MS-PBEl predicts that Co6Nb6Ta(10-11) surface in R-3m (4.2 Å thick film) (remark: doubtful: it includes the strain energy of another functional's geometry) has a surface energy γ of 2.87 J m-2.
mBEEF gives AlCoPdSc(110) surface in F-43m (4.3 Å thick film) (remark: doubtful: it includes the strain energy of another functional's geometry) a surface energy γ of 1.55 J m-2.
EAM (force field) gives PdTiZr(100) surface in P4/nmm (7.9 Å thick film) a surface energy γ of 1.63 J m-2.
PET-OMat-S (machine-learned potential) gives Ge2Ni2Pd4Si(010) surface in Amm2 (10.9 Å thick film) a surface energy γ of 1.41 J m-2.
HSE gives NiPd3Sb8(0001) surface in R-3 (3.7 Å thick film) (remark: doubtful: it includes the strain energy of another functional's geometry) a surface energy γ of 0.43 J m-2.
HSE predicts that LaSSeTl(11-20) surface in R3m (6.4 Å thick film) has a surface energy γ of 0.63 J m-2.
MACE-MPA-0 (machine-learned potential) predicts that FeMn(10-10) surface in P-3m1 (8.5 Å thick film) has a surface energy γ of 2.98 J m-2.
LDA predicts that YZn3(001) surface in Pnma (14.9 Å thick film) (remark: doubtful: it includes the strain energy of another functional's geometry) has a surface energy γ of 1.40 J m-2.
HSE predicts that Co4NiRu(010) surface in Amm2 (3.8 Å thick film) (remark: doubtful: it includes the strain energy of another functional's geometry) has a surface energy γ of 1.78 J m-2.
MACE-MPA-0 (machine-learned potential) predicts that Al2As2Sr(11-20) surface in P63/mmc (8.0 Å thick film) has a surface energy γ of 0.64 J m-2.
r2SCAN+rVV10 predicts that Ba2S3Y(11-20) surface in P-3m1 (12.5 Å thick film) has a surface energy γ of 0.93 J m-2.
HSE predicts that InPd2Ti2(100) surface in P4/mbm (11.0 Å thick film) (remark: doubtful: it includes the strain energy of another functional's geometry) has a surface energy γ of 1.87 J m-2.
r2SCAN+SOC gives GaIr4Sc5(110) surface in P4/mmm (9.1 Å thick film) (remark: doubtful: it includes the strain energy of another functional's geometry) a surface energy γ of 1.73 J m-2.
r²SCAN predicts that the (100) surface of Rb2CrCl4 in I4/mmm (5.0 Å film) has a surface energy γ of 0.19 J m-2.
LDA predicts that the (110) surface of TaMo2 in P4/mmm (4.5 Å film) (remark: doubtful: it includes the strain energy of another functional's geometry) has a surface energy γ of 3.13 J m-2.
r²SCAN predicts that AgSnTe3Y(110) surface in P21/m (7.6 Å thick film) has a surface energy γ of 0.30 J m-2.
GGA-PBEsol gives Pd3Pt5(110) surface in P4/mmm (5.9 Å thick film) a surface energy γ of 2.17 J m-2.
optB88-vdW predicts that the (001) surface of CaIrInGa2Al in Pmma (21.3 Å film) (remark: doubtful: it includes the strain energy of another functional's geometry) has a surface energy γ of 1.07 J m-2.
HSE predicts that CCaFO3Rb(11-20) surface in P-6m2 (5.1 Å thick film) has a surface energy γ of 0.38 J m-2.
BEEF-vdW gives In2Mg3Ni2(0001) surface in R-3m (13.9 Å thick film) (remark: doubtful: it includes the strain energy of another functional's geometry) a surface energy γ of 0.97 J m-2.
r2SCAN+rVV10 gives CaGe2Rh2(100) surface in I4/mmm (8.2 Å thick film) a surface energy γ of 1.75 J m-2.
GGA-PBEsol gives Au2InNi(100) surface in I4/mmm (6.1 Å thick film) a surface energy γ of 1.20 J m-2.
GGA-PBEsol predicts that L-FMg2N(001) surface (10.0 Å thick film) has a surface energy γ of 0.93 J m-2.
GGA-PBEsol predicts that Ni4Sc5Zn(101) surface in P4/mmm (12.4 Å thick film) has a surface energy γ of 1.93 J m-2.